Crystal; Space group; Case; Method; Remark; Result
Ba2O16Zr7; R-3; V_{O} defect, at (0.01, 0.29, 0.14), Wyckoff 18f; r2SCAN with HSE06 band edges; further charges may be stable; "(2+/+) thermodynamic transition level above the valence band edge 3.69 eV; (2+/+) thermodynamic transition level below the conduction band edge 1.73 eV; (+/0) thermodynamic transition level above the valence band edge 3.97 eV; (+/0) thermodynamic transition level below the conduction band edge 1.45 eV"
(111)-oriented Ba2O8Pt3 surface; C2/m; terminated by O over PtO, from the bulk band edges; r2SCAN; -; E_vac − E_VBM 4.6 eV
Sr-hardystonite (strontium zinc silicate); -; V_{O} defect, Wyckoff 4e, fractional coordinates (0.36, 0.86, 0.74), defect formation energy minimized over allowed chemical potentials; r2SCAN with HSE06 band edges; further charges may be stable; "defect formation energy ΔHD,q (q = +2, EF = EV) -3.16 eV; defect formation energy ΔHD,q (q = +1, EF = EV) -0.42 eV; defect formation energy ΔHD,q (q = 0, EF = EV) 2.34 eV"
2H-copper indium oxide; P63/mmc; V_{O} defect, under the most favorable growth conditions for the defect; r2SCAN with HSE06 band edges; further charges may be stable; E_form (EF at midgap) 2.51 eV
NbS2F2; P-1; (2-12) surface, ending in 2 F (out of SF2) over S (out of Nb2S2), SF2, Nb2S (out of Nb2S2), S (out of SF2) and SF2; r2SCAN+rVV10; -; tensile surface stress τ averaged over in-plane directions 0.0 N/m
alpha-SnO; P4/nmm; Y on Sn's site next to a vacancy of Sn; r2SCAN; -; E_bind for Y_{Sn}^{+} + V_{Sn}^{2-} ⇌ (Y_{Sn}–V_{Sn})^{-} (> 0 is attractive) 0.70 eV
cubic gallium(III) arsenide; -; C_{As}-N_{As} pair; r2SCAN; -; E_bind for C_{As}^{-} + N_{As}^{0} ⇌ (C_{As}–N_{As})^{-} (> 0 is attractive) -0.21 eV
(110)-oriented Cu2O3Sr surface; Cmmm; terminated by a half layer of O over Cu, O and Sr; r2SCAN; -; surface formation energy 1.2 J m-2
CdTe0.486Se0.514; F-43m; randomly mixed alloy; r2SCAN+rVV10; -; formation energy per atom -0.6 eV/atom
BiCa2NSr; P4/mmm; Li_{Ca} defect; r2SCAN+rVV10 with HSE06 band edges; -; "(0/−) thermodynamic transition level above the valence band edge 0.00 eV; (0/−) thermodynamic transition level below the conduction band edge 0.83 eV"
Ag2In2TeSe3; C2; -; r2SCAN+rVV10; -; atomic volume 29 Å³/atom
zinc-blende GaP; F-43m; S on P's site next to a vacancy of P; r2SCAN; S_P–v_P can rearrange into a lower defect; metastable (2+/+) thermodynamic transition level above the valence band edge 0.58 eV
(100)-oriented Mn4NiO8 surface; C2/m; terminated by O over NiMn2O2, from the bulk band edges; r2SCAN+U; -; E_vac − E_VBM 5.8 eV
monoclinic hafnia; -; Ca_{Hf}-Ti_{Hf} pair; HSE06; the host may rearrange around Ca_Hf–Ti_Hf(+2); total magnetic moment in charge state +2 2 μB
(011)-oriented aluminium niobate surface; P2/c; terminated by O over Al, from the bulk band edges; HSE06; -; E_vac − E_VBM 7.9 eV
CaCuSF; P4/nmm; interstitial H; r2SCAN with HSE06 band edges; -; "ZPL (h⁺ capture at q = -1) 1.57 eV; reorganization energy for hole capture by the q = -1 defect 0.46 eV; average phonon energy for hole capture in charge state -1 86 meV; S (Huang–Rhys, lower bound) for h⁺ capture at q = -1 5.3; ΔEb (classical, nonradiative hole capture, q = -1) 0.67 eV; photoluminescence peak energy for radiative recombination of a valence-band hole with the defect in charge state -1 1.11 eV"
rhombohedral yttrium oxyfluoride; R-3m; Mo_{i} defect, under the most favorable growth conditions for the defect; r2SCAN with HSE06 band edges; further charges may be stable; defect formation energy ΔHD,q (q = 0, EF = EV) 7.21 eV
AlAs4In3; P-43m; Mg_{In} defect; HSE06; -; "(0/−) thermodynamic transition level above the valence band edge 0.04 eV; (0/−) thermodynamic transition level below the conduction band edge 0.99 eV"
Y2Co12P7; P-6; -; r2SCAN; -; formation energy per atom -0.7 eV/atom
SrCaCuSi3; Fmmm; (111) surface, ending in 2 Si over SrCa; r2SCAN; -; work function φ 3.7 eV
rutile titania; -; Mg_{Ti}-Nb_{Ti} pair; HSE06; "sensitive to the host's soft mode; the host may rearrange around Mg_Ti–Nb_Ti(+1)"; E_bind for Fermi level at the host's own trapped hole's level (> 0 is attractive) 0.10 eV
Ca4MgN6Si2; Fddd; Si_{Mg} defect, under the most favorable growth conditions for the defect; r2SCAN with HSE06 band edges; further charges may be stable; E_form (EF at midgap) 2.43 eV
(001)-oriented B2CoNb surface; Pnma; terminated by B over Nb; r2SCAN; -; magnetization integrated within the sphere around each topmost Co atom 1.56 μB
MgZnSeS; P3m1; Li on Mg's site; r2SCAN with HSE06 band edges; further charges may be stable; "(0/−) thermodynamic transition level above the valence band edge 0.86 eV; (0/−) thermodynamic transition level below the conduction band edge 2.00 eV"
Mn3Pt; P-4m2; -; r2SCAN; -; "Mn–Pt nearest-neighbor distance 2.69 Å; nearest-neighbour Mn–Mn distance 2.70 Å"
(112)-oriented Cu3O4Si surface; I-42m; terminated by 3 O over Cu3Si; r2SCAN; -; work function φ 5.3 eV
(10-2)-oriented P2Rb3S8Sm surface; P21; terminated by Rb over 2 S, S (out of PS2), Rb, PS (out of PS2) and P; r2SCAN+rVV10; 4f levels left out; calculated band gap at the surface 2.25 eV
AlInN2; Pmc21; Mn_{In} defect; r2SCAN with HSE06 band edges; -; "(2+/+) thermodynamic transition level above the valence band edge 0.66 eV; (2+/+) thermodynamic transition level below the conduction band edge 1.84 eV"
β-gallium(III) oxide; -; Sn_{Ga}-O_{i} pair; HSE06; Sn_Ga–O_i(+1) is lower with its parts further apart; E_bind for Sn_{Ga}^{+} + O_{i}^{0} ⇌ (Sn_{Ga}–O_{i})^{+} (> 0 is attractive) -0.08 eV
CuMnO3SSr2; P4/nmm; dilute Ti dopant; r2SCAN; it replaces Mn; "solution energy E_sol at solute saturation 0.10 eV; volume change 5.0 Å³ per solute atom"
(10-10)-oriented rhombohedral cesium germanium trichloride surface; R3m; terminated by 2 Cl over CsGe, from the bulk band edges; r2SCAN+rVV10; -; electron affinity 3.0 eV
yttrium scandate; Ibca; pair of Sc_Y and Y_Sc antisite defects, charge: 0; r2SCAN; -; E_f (close antisite pair) -0.08 eV